Simulation summary

Within harmonic transition-state theory on r2SCAN+rVV10//rev-vdW-DF2, the elementary step Me-amd* → CH3NC(CH3)NCH2* + H* on Co(0001) (Me-amd: N,N'-dimethylacetamidinate) (remark: the same calculation in rev-vdW-DF2 missed its lab check on barriers) is found to have a log10 k_fwd (s⁻¹) at 200 °C of 6.4, a log10 k_fwd (s⁻¹) at 300 °C of 7.6, a log10 k_fwd (s⁻¹) at 400 °C of 8.4 and a base-10 logarithm of the per-site reverse rate constant in s⁻¹ at 300 °C and unit coverages of 7.5.

A complex of a substitutional zirconium impurity at the hafnium site and interstitial oxygen in ferroelectric orthorhombic HfO2 (charge +1, spin 1/2, about C1 symmetry, nucleus: O with 3 Hf at 2.12 to 2.21 Å and 1 Zr at 2.30 Å, 2.55 Å from the atom with the most spin) was studied in DFT-HSE06 (remark: this charge is never the stable one; the electron may be partly the host's own), where its isotropic part of the ¹⁷O hyperfine tensor equals -3.77 MHz, its anisotropic ¹⁷O hyperfine coupling constant b (A∥ = a + 2b) equals -2.82 MHz, its e²qQ/h for ¹⁷O equals -1.22 MHz, its ηQ equals 0.52, its spin-up minus spin-down electron count in the atom's Voronoi cell equals 0.014 electrons and its s contribution to the site's PAW-sphere spin magnetisation equals 0.001 electrons.

A Zn atom (bonded to 4 O; 3.35 Å from the defect) at interstitial H (charge -1; as a hydroxyl; nearest metals Zn at 2.2 Å, Zn at 2.4 Å, Zn at 2.4 Å, Zn at 2.4 Å and Zn at 2.8 Å) in amorphous Ga-Zn oxide (Ga:Zn = 1:5) was studied in DFT-r2SCAN (remark: not checked against measurements; a learned potential made the glass; it may ionize in a larger cell; metals trap two of the electrons, and in HSE06 such forms are almost never as stable as charge +1; includes a lasting rearrangement of the glass; without the cell's charged background, about 0.2 eV higher per unit of positive charge; with the core hole its sign may differ), where its initial-state ΔBE(Zn 1s) vs. the Zn mean in the defect-free film equals -0.18 eV and its change in the atom's initial-state Zn 1s binding energy on introducing the defect equals 0.18 eV.

Within r2SCAN+rVV10, the reaction Al-O-H* + SiMe3(NMe2) → Al-O-SiMe3* + HNMe2 (next cycle's ligand exchange; following O-H* + AlMe3 → O-AlMe2* + CH4 and then O-AlMe2* + H2O → O-AlMe(OH)* + CH4 and then O-AlMe(OH)* + H2O → O-Al(OH)2* + CH4; the grafted Al is bonded to one O and one OH of the surface) on (101) surface of α-cristobalite SiO2 with 4.9 Q³ silanols per nm² (lateral cell size 1.63 nm²) (remark: the saddle covers only a later part of the step; the starting surface has a lower form; charges from the smooth valence density) is found to have a Bader partial charge q of the Si reaction center in the transition state of 2.87 e and a Bader partial charge q of the N reaction center in the transition state of -1.29 e.

the reaction Si2Cl6* → 2 SiCl3* on Si-terminated CoSi2(111) precovered with 3.4 (Cp) per nm² (lateral cell area: 1.49 nm²) was studied in r2SCAN+rVV10//rev-vdW-DF2 (remark: the same calculation in rev-vdW-DF2 missed its lab check on clean surfaces' barriers; the layer rearranges into a higher form than its reference, and a lower one may exist; the search may have missed a lower arrangement of the layer; the barrier may be too low, as DFT didn't follow the whole path; DFT didn't follow the whole path), where its activation energy (Ea) relative to the adsorbed reactant state equals 3.36 eV and its ETS − E(gas-phase reactant) equals 2.74 eV.

Within r2SCAN on HSE06 geometries, a complex of a substitutional beryllium impurity at the silicon site and a substitutional magnesium impurity at the silicon site in 4H-SiC (space group P63mc) (4H polytype, charge 0, spin 1, on the hexagonal site of Si and the hexagonal site of Si, about C1 symmetry, nucleus: C with 3 Si at 1.85 to 1.86 Å and 1 Mg at 2.16 Å, 3.39 Å from the atom with the most spin) (remark: may be spin-contaminated) is found to have a spin-up minus spin-down electron count in the atom's Voronoi cell of 0.335 electrons.

Within DFT-r2SCAN, In at the Σ13 (31-40)[0001] symmetric tilt grain boundary in hcp Ru (solute at the Ru site with the most free volume, 1 atom per 0.83 nm²) (remark: this method missed its lab check) is found to have an energy change on moving the solute from a substitutional site in bulk Ru to the segregation site of -1.40 eV.

Within r2SCAN+rVV10, the band of the antisymmetric Si-N stretch of NH bonded to two Si (mixed with the rock of NH2 bonded to Si; one mode per cell) at the reacting site after the step N-H* + Hf(NEtMe)4 → N-Hf(NEtMe)3* + HNEtMe on NH2/NH-terminated β-Si3N4(0001) (6.0 NH2 nm⁻², 6.0 NH nm⁻²) (A_cell = 1.5 nm²) (remark: the product may have lower forms) is found to have an assigned motion's contribution to the vibrational band of 45 %.

the inward O diffusion step at the CoSi(100) surface terminated by Co and Si (θ_O = 10.3 nm⁻² (8 atoms/cell), least-bound atom, IS: lowest subsurface minimum at depth ≤ 2.15 Å, FS: lowest minimum at depth 2.15–4.3 Å, rest of the adlayer still adsorbed) was studied in BEEF-vdW on rescaled rev-vdW-DF2 geometries (remark: not checked against measurements; not the effective barrier, as the route passes a lower minimum that would trap the atom), where its saddle-point energy relative to the initial site, ZPE not included equals 2.47 eV.

Within ωB97M-V/SMD//B3LYP-D4, the aqueous oxidation of the Si-Si bond of SiH(SiH3)(OH)-SiH3 (a cluster model of silicon) by H2O2 with NH3 (3 further explicit waters, etchant at 1 mol/L, its parts already together, multistep oxidation) (remark: this method missed its lab check; the change with temperature is unreliable) is found to have a Gibbs free energy barrier at 80 °C (largest rise from the reactants or any preceding minimum) of 59.5 kJ mol⁻¹ and a log10 of the reaction rate per bond in 1/s from the Eyring equation at 80 °C with the preassociated etchant complex at 1 M of 4.1.

O on N's site next to S on N's site in wurtzite AlN (space group P63mc) (charge +1, spin 1/2, about C1 symmetry, nucleus: Al with 2 N at 1.86 to 1.87 Å, 1 O at 1.97 Å and 1 S at 2.28 Å, with the most spin) was studied in DD-PBE0 on HSE06 geometries (remark: this charge is never the stable one; the sign means little, as η is near 1), where its aluminum-27 nuclear quadrupole coupling eQV_zz/h equals -8.83 MHz.

Within DFT-HSE06, a regular Si-Si bond with added H and Cl near the interface of nitrided SiO2 on Si(001) (1.2 Å into the Si from interface 1) (remark: one site in one model) is found to have a spin-only total magnetic moment of the supercell, charge state 0 of 0.00 μ_B.

A complex of interstitial oxygen and interstitial oxygen in InGaZnO4 (space group P2/m) (ordered-cation model, N↑ − N↓ equivalent to 1 μB at q = -1 and 0 μB at q = -2) was studied in DFT-r2SCAN (remark: one charge is never the lowest (negative U); the pair isn't bound at some charges; such values missed their lab check), where its ΔE_rel at q = -1, initial geometry q = -2 equals 0.75 eV, its HR factor, q = -1, starting at the q = -2 geometry equals 32, its 1D effective phonon energy ħΩ, charge -1, -1/-2 CCD equals 17 meV, its ΔE_rel at q = -2, initial geometry q = -1 equals 1.03 eV, its HR factor, q = -2, starting at the q = -1 geometry equals 44 and its 1D effective phonon energy ħΩ, charge -2, -1/-2 CCD equals 19 meV.

Al/V co-doped orthorhombic Pbcn HfO2 with 3.12% Al and 3.12% V on the cation sites (zero pressure, one Hf30AlVO64 SQS) was studied in r2SCAN+rVV10, where its effective coordination number of aluminum equals 5.9, its average bond length of Al equals 1.952 Å, its effective coordination number of hafnium equals 5.8, its average bond length of Hf equals 2.078 Å, its effective coordination number of vanadium equals 5.0 and its average bond length of V equals 1.849 Å.

The ligand transfer O* + SiF4 → O-SiF3* + F*, which hands F to a top Sn atom (originally bonded to 5 O) on clean rutile SnO2(110) surface (A = 1.29 nm² per surface cell) was studied in r2SCAN+rVV10 (remark: sensitive to the slab's thickness), where its q_Bader(Sn, reacting atom) at the TS equals 2.62 e, its q_Bader(O, reacting atom) at the TS equals -1.42 e, its q_Bader(Si, reacting atom) at the TS equals 3.39 e and its q_Bader(F, reacting atom) at the TS equals -0.84 e.

Within DFT-r2SCAN, a Ga atom (neighbours O at 1.81, 1.84, 1.86 and 1.90 Å; nearest metal Ga at 2.70 Å; 3.43 Å from the defect) at an O vacancy (charge +2; the missing O was bonded to 1 In and 2 Ga; nearest metals Ga at 2.1 Å, In at 2.1 Å, Ga at 2.2 Å, Ga at 2.6 Å and Ga at 3.4 Å) in amorphous ternary oxide containing indium and gallium in a mole ratio of 1 to 2 (remark: such values missed their lab check; a learned potential made the glass) is found to have a C_Q (e²qQ/h) of ⁷¹Ga of 29.2 MHz and an asymmetry parameter η of the electric field gradient tensor of 0.29.

Ge impurity in ZrN (space group Fm-3m) (chemical potentials bounded by the elemental phases or spontaneous vacancy formation, competing compounds not considered) was studied in RPBE on r2SCAN geometries (remark: the same calculation in r2SCAN missed its lab check), where its equilibrium activation energy Q for diffusion via N vacancies in the Zr-rich limit, measured from its lowest-energy site equals 3.06 eV and its equilibrium activation energy Q for diffusion via N vacancies in the N-rich limit, measured from its lowest-energy site equals 7.11 eV.

Within PBEsol on HSE06 geometries, Al on La's site next to Ge on La's site in hexagonal La2O3 (space group P-3m1) (charge 0, spin 1/2, about C1 symmetry, nucleus: Ge with 3 O at 1.80 to 1.83 Å, part of the defect and with the most spin) (remark: this charge is never the stable one; the isotropic part lacks core polarization) is found to have an isotropic component of the germanium-73 hyperfine tensor of -524 MHz and a ⁷³Ge anisotropic hf coupling A_aniso (A∥ = A_iso + 2A_aniso) of -16.1 MHz.

Within rev-vdW-DF2, *Si3H8 → *SiH3SiHSiH3 + *H on the Si/Ti-terminated Ti5Si3(0001) facet (remark: this method missed its lab check; the program warned about an electronic state; it probably has a faster way to split) is found to have an activation energy (Ea) relative to the adsorbed reactant state of 0.27 eV and an ETS − E(gas-phase reactant) of -2.37 eV.

One CO2 molecule in amorphous GeSe2 (at one cell's lowest site, centred 1.73 Å from the nearest atom of the undisturbed glass, closest contact O to Se 3.04 Å) was studied in PBE0-D3(BJ) on r2SCAN+rVV10 geometries (remark: not checked against measurements; a learned potential made the glass; counted from a lower form of the glass), where its dissolution energy (referenced to the free gas, negative if favorable) equals -0.42 eV.

the aqueous cleavage of the Si-O bond of Si(OH)3-OPO(OH)2 (a cluster model of phosphosilicate glass) by two HF (associative reaction path, 1 M etchant as a preformed complex, 3 added explicit waters) was studied in ωB97M-V/SMD//B3LYP-D4 (remark: this method missed its lab check), where its in vacuo electronic energy contribution to the free energy of activation at 25 °C equals 46.3 kJ mol⁻¹, its contribution of implicit solvation to the free energy of activation at 25 °C equals -22.4 kJ mol⁻¹, its ZPE contribution to ΔG‡ at 25 °C equals 2.0 kJ mol⁻¹, its thermal correction to ΔH‡ at 25 °C (ZPE not included) equals -2.5 kJ mol⁻¹ and its -TΔS term in the Gibbs free energy barrier at 25 °C equals 5.3 kJ mol⁻¹.

the gas-phase reaction Mo(MeCp)(CO)(NO) + Si(CH3)(OSiH3)3 → Mo(Si(OSiH3)3)(MeCp)(CH3)(CO)(NO) (second reactant: a molecular model of a methyl; surface modeled: a low-k organosilicate) was studied in transition-state theory with Eckart tunneling on PBE0-D3(BJ)//ωB97X-D3(BJ) (remark: not checked against measurements; part of the path wasn't followed, so the barrier may be higher; overstated, as the saddle lies below the reactants; the pair may be trapped as a complex), where its log10 rate constant (cm3 molecule-1 s-1, 100 °C, high-P limit) equals -15.8, its log10 rate constant (cm3 molecule-1 s-1, 200 °C, high-P limit) equals -16.1, its log10 rate constant (cm3 molecule-1 s-1, 300 °C, high-P limit) equals -16.3 and its log10 rate constant (cm3 molecule-1 s-1, 400 °C, high-P limit) equals -16.3.

F on O's site next to Mg on Al's site in theta-Al2O3 (space group C2/m) (charge +1, spin 1/2, on the O site with 3 Al at a mean 1.83 Å and the Al site with 6 O at a mean 1.93 Å, about C1 symmetry, nucleus: Al with 6 O at 1.87 to 1.98 Å, 1.98 Å from the atom with the most spin) was studied in DFT-HSE06 (remark: HSE06, which gave the structure, may spread the hole too far; the isotropic part lacks core polarization), where its smallest-magnitude principal component of A(²⁷Al) equals -13.0 MHz, its intermediate-magnitude principal component of A(²⁷Al) equals -16.0 MHz and its largest-magnitude principal value of the ²⁷Al hyperfine tensor equals -16.0 MHz.

Within HSE06 on r2SCAN geometries, an O vacancy holding one H (charge 0; as H on metal; the missing O was bonded to 1 In and 3 Zn; nearest metals Zn at 1.8 Å, Zn at 2.3 Å, Zn at 2.3 Å, In at 3.1 Å and Zn at 3.6 Å) in amorphous InGaZnO_x (In/Ga/Zn molar ratio 2/1/2) (remark: not checked against measurements; a learned potential made the glass; this form is never the stable one in HSE06) is found to have a standard deviation σ of the entire In, Ga and H hyperfine pattern in ESR of 597.9 mT, a square root of the second central moment of the full EPR spectrum due to In, Ga and H hyperfine interactions without the nucleus contributing most of 8.6 mT and a spin-density participation ratio normalised to a cell of about 160 atoms of 0.029.

The band of the symmetric C-H stretch of CH3 bonded to C (3 modes per cell) at the reacting site after the step N-H* + Hf(NEtMe)4 → N-Hf(NEtMe)3* + HNEtMe on Si(100)-(2×1) surface made up of H–Si–Si–NH2 dimers with all NH2 groups on one side of the row (A_cell = 1.2 nm²) was studied in rev-vdW-DF2 (remark: the product may have lower forms), where its bond length averaged over the stretching bonds equals 1.104 Å.

A complex of a substitutional lithium impurity at the gallium site and a substitutional zinc impurity at the gallium site in alpha-GaN (overall spin moment 1 μB when the defect charge is 0, 2 μB when it is -1, metastable arrangement when it is 0) was studied in DFT-HSE06 (remark: may be a broken-symmetry spin state), where its acceptor level (0/-) above Ev equals 0.39 eV and its acceptor level (0/-) below Ec equals 2.82 eV.

The band of the C-C stretch of CH3 bonded to C (mixed with the N-C stretch of CH3 bonded to N; the 2nd highest in wavenumber of 3 such; 2 modes per cell) at the reacting site after the step Hf(NEtMe)4 → Hf(NEtMe)3* + NEtMe* on bare p(2x2) Ge(100) slab with buckled Ge–Ge dimers (A_cell = 1.3 nm²) was studied in r2SCAN+rVV10 (remark: the product may have lower forms), where its bond length averaged over the stretching bonds equals 1.521 Å, its Cartesian interatomic force constant along the bond equals 18.4 eV/Å² and its assigned motion's contribution to the vibrational band equals 43 %.

Within r2SCAN+rVV10 on r2SCAN geometries, one impact of a neutral 25 eV Ar atom on monolayer of WSe2 (incident along the normal, on a line that passes 1.12 Å from Se at the top and 1.16 Å from W 1.7 Å below the top, slab at 0 K, at the moment of the greatest force on the projectile) (remark: not checked against measurements; one trajectory, not a mean) is found to have a potential energy U, with U = 0 for the slab at rest and the projectile infinitely far away of 12.02 eV.

a shorted metal-ferroelectric-metal structure of Pca2_1 Hf0.5Zr0.5O2(001) with W(110) as top and bottom electrodes (8 cation planes thick, ordered alloy, bcc W strained to fit the film, abrupt single-domain model, polarization counted from cubic fluorite, with V in place of all the outermost cations and 1/2 O added for each outermost cation at its top interface, polarized toward the top interface) was studied in LDA on r2SCAN+rVV10 geometries (remark: not checked against measurements; sensitive to spin), where its electric field across the film thickness (negative when opposing the polarisation) equals 5.0 MV/cm.

Within HSE06 on r2SCAN geometries, an O atom (bonded to 2 In and 2 Zn; 3.99 Å from the defect) at an O vacancy (charge 0; the missing O was bonded to 1 In and 3 Zn; nearest metals Zn at 1.7 Å, Zn at 1.9 Å, Zn at 2.0 Å, In at 2.6 Å and Zn at 3.1 Å) in amorphous ternary oxide containing indium and zinc in a mole ratio of 1 to 5 (remark: such values missed their lab check; a learned potential made the glass; it may ionize in a larger cell) is found to have a ¹⁷O NMR quadrupolar coupling parameter C_Q of -2.83 MHz.

Ta on Zr's site next to a vacancy of O in monoclinic ZrO2 (space group P21/c) (charge 0, spin 1/2, on the O site with 4 Zr at a mean 2.21 Å, about C1 symmetry, nucleus: Ta with 6 O at 2.03 to 2.22 Å, part of the defect and with the most spin) was studied in DFT-HSE06, where its spin-up minus spin-down electron count in the atom's Voronoi cell equals 0.618 electrons, its s contribution to the site's PAW-sphere spin magnetisation equals 0.091 electrons, its p-orbital spin population in the atom's PAW sphere equals 0.002 electrons, its Nd↑ − Nd↓ in the atom's PAW sphere equals 0.548 electrons and its Nf↑ − Nf↓ in the atom's PAW sphere equals 0.001 electrons.

Within DFT-r2SCAN, lithium at the coincidence-lattice interface of copper (111) with the nitrogen-terminated (111) face of TiN (site of lowest segregation energy, one solute atom per 0.66 nm², near-coincidence match of 4:3 surface cells, in-plane rotation 30°, misfit accommodated by straining TiN -2.4% and -2.4%) (remark: an idealized interface, with no sites tried inside the TiN) is found to have a shortest Li-N distance from the solute of 1.98 Å, a shortest Li-Cu distance from the solute of 2.46 Å, a shortest Li-Ti distance from the solute of 2.67 Å, a net Bader charge of the Li solute of 0.86 e and a Voronoi atomic volume of segregated Li of 10.9 Å^3.